Calculated properties

At the LDA level, ordered Hf0.5Zr0.5S1.25Te0.75 (Pm, No. 6) shows a density of electronic states g(E) within roughly 0.4 eV on either side of the Fermi level of 0.192 states/eV per atom. At the HSE06 level, Sr4SbAs (P4/mmm) shows a density of electronic states g(E) within roughly 0.4 eV on either side of the Fermi level of 0.420 states/eV per atom. At the HSE06 level, FeNi5P (P4/mmm, No. 123) shows a density of electronic states g(E) within roughly 0.4 eV on either side of the Fermi level of 0.198 states/eV per atom, a spin polarisation in the vicinity of the Fermi level of -4.78 % and a maximum local spin moment of 3.606 μ_B. At the PBEsol level, Ca2Pd3Sb (P63/mmc) shows a density of electronic states g(E) within roughly 0.4 eV on either side of the Fermi level of 0.479 states/eV per atom. According to HSE06+D3(BJ), a neutral Sn vacancy (site 1 of 3) in TiSn3NbS10 (P3m1) (45-atom cell) (remark: doubtful: a missing or small moment may come from starting with too little spin, or none) has a density of electronic states g(E) within roughly 0.4 eV on either side of the Fermi level of 0.318 states/eV per atom. According to r2SCAN+rVV10+SOC, the Hf_Ta defect (site 2 of 3) in Ta6NbN7 (Pm, No. 6) (1 out of 12) has a density of electronic states g(E) within roughly 0.4 eV on either side of the Fermi level of 0.234 states/eV per atom. At the rev-vdW-DF2 level, the V_C⁰ defect in GeSi6C (Pmm2, No. 25) (calculated in a cell of 32 atoms) shows a density of electronic states g(E) within roughly 0.4 eV on either side of the Fermi level of 0.174 states/eV per atom. According to HSE06, the Al_Ti⁰ defect (site 2 of 5) in Ti5Cu3Al2 (P3m1, No. 156) (calculated in a cell of 40 atoms) has a density of electronic states g(E) within roughly 0.4 eV on either side of the Fermi level of 0.488 states/eV per atom. At the LDA level, V12GeAs3 (Fm-3) shows a density of electronic states g(E) within roughly 0.4 eV on either side of the Fermi level of 1.024 states/eV per atom. According to rev-vdW-DF2, Ba5Al6 (P-6m2, No. 187) has a density of electronic states g(E) within roughly 0.4 eV on either side of the Fermi level of 0.656 states/eV per atom. At the HSE06 level, the Hf_Rh⁰ defect in Hf3Rh2Al3 (P-62m, No. 189) (calculated in a cell of 24 atoms) shows a density of electronic states g(E) within roughly 0.4 eV on either side of the Fermi level of 0.434 states/eV per atom. According to PBEsol, the V_Y⁰ defect in Y2ScCu3 (P4/mmm, No. 123) (calculated in a cell of 24 atoms) has a density of electronic states g(E) within roughly 0.4 eV on either side of the Fermi level of 0.791 states/eV per atom. At the r2SCAN level, the Cd_Au defect (next to 4 Au, 6 Pd and 2 Sc) in Sc2Pd5Au5 (C2/m, No. 12) (1 out of 15) shows a density of electronic states g(E) within roughly 0.4 eV on either side of the Fermi level of 0.306 states/eV per atom. At the PBEsol level, a neutral P vacancy in LaCo2BP (I4mm) (25-atom cell) shows a density of electronic states g(E) within roughly 0.4 eV on either side of the Fermi level of 0.648 states/eV per atom. At the PBEsol level, Sr3YAu4Al4 (Pm, No. 6) shows a density of electronic states g(E) within roughly 0.4 eV on either side of the Fermi level of 0.544 states/eV per atom and a mixing enthalpy with respect to Pnma SrAuAl and Pnma YAuAl of 24.67 meV/atom. According to PBEsol, RuAg6IrPd (Imm2, No. 44) has a density of electronic states g(E) within roughly 0.4 eV on either side of the Fermi level of 0.745 states/eV per atom, a spin polarisation in the vicinity of the Fermi level of -17.45 %, a maximum local spin moment of 1.404 μ_B and a mixing enthalpy with respect to Immm RuAg6Pd2 and Immm RuAg6Ir2 of -2.714 meV/atom. At the r2SCAN level, CoPd9Cu2 (P4/mmm, No. 123) (remark: not the ground state; doubtful: the run may have ended in a false, metastable or unconverged electronic or spin state) shows a density of electronic states g(E) within roughly 0.4 eV on either side of the Fermi level of 0.988 states/eV per atom, a spin polarisation in the vicinity of the Fermi level of -28.63 % and a maximum local spin moment of 2.316 μ_B. According to AM05, the Al_Si defect in ScSi (scandium monosilicide) (Pnma, No. 62) (1 out of 16) has a density of electronic states g(E) within roughly 0.4 eV on either side of the Fermi level of 0.544 states/eV per atom. According to r2SCAN, Ni substituting for Co (16-fold site) in HfCo5 (F-43m) (1 in 20) has a density of electronic states g(E) within roughly 0.4 eV on either side of the Fermi level of 1.029 states/eV per atom, a spin polarisation in the vicinity of the Fermi level of -63.66 %, a total spin magnetic moment of the cell of 28.96 μ_B and a maximum local spin moment of 1.877 μ_B. At the BEEF-vdW level, a neutral Hf-on-Zr antisite in Hf3ZrNb2N6 (P-6m2) (48-atom cell) shows a density of electronic states g(E) within roughly 0.4 eV on either side of the Fermi level of 0.342 states/eV per atom. According to rVV10, Sr2AgCu3P4 (P-4m2, No. 115) has a density of electronic states g(E) within roughly 0.4 eV on either side of the Fermi level of 0.354 states/eV per atom. According to HSE06, Cd substituting for V in CV2 (P-3m1) (1 in 18) has a density of electronic states g(E) within roughly 0.4 eV on either side of the Fermi level of 0.313 states/eV per atom. According to PBEsol, Y2Au3Ga4Al (C222) has a density of electronic states g(E) within roughly 0.4 eV on either side of the Fermi level of 0.370 states/eV per atom. According to PBEsol, the Vac_Al⁰ defect (site 2 of 2) in VCu5Al2 (Pmmm, No. 47) (calculated in a cell of 32 atoms) has a density of electronic states g(E) within roughly 0.4 eV on either side of the Fermi level of 0.474 states/eV per atom, a total spin magnetic moment of the cell of 0.000 μ_B and a maximum local spin moment of 0.954 μ_B.